Simulation summary

HSE06 hybrid DFT run on an interstitial O2 molecule in amorphous In-Zn oxide (In:Zn = 1:3), at a site beside a void where it rests at charge -1 as a superoxide ion, with O bonded to Zn at 2.15 Å, Zn at 2.31 Å, and O bonded to Zn at 2.06 Å, Zn at 2.21 Å (remark: a learned potential made the glass; not checked against measurements, and a related check on crystals missed; one site in one model) finished: (-2/-1) defect level below the bottom of the conduction band = 0.30 eV
DD-PBE0 run on hydrogen interstitial in low-density a-InGaZnO4 with a density of 5.24 g cm⁻³, averaged over samples (remark: a learned potential made the glass; not checked against measurements) finished: energy below the CB edge at which the formation energies of the most stable +1 site and the most stable -1 site cross (hydride only for charge -1) = -0.15 eV